| compound | system | theory | remark | ΔE vs. rutile [meV per formula unit] |
|---|---|---|---|---|
| α-PbO2-type TiO2 with 4 V for Ti and 1 Ti vacancy in 12 formula units | energetically preferred among sampled configurations, mechanically free | r2SCAN+rVV10 | this method missed its lab check; another form of the cell is lower in this method; these methods wrongly put other TiO2 phases below rutile; the α-PbO2-type cell's phonons weren't tested | -19.4 |
| anatase TiO2 supercell of 16 formula units with 3 P and 1 Li substituting for Ti | energetically preferred among sampled configurations, mechanically free | HSE06 on r2SCAN+rVV10 geometries | the same calculation in r2SCAN+rVV10 missed its lab check; the rutile cell can't hold a distortion that may lower it; these methods wrongly put other TiO2 phases below rutile | -61.9 |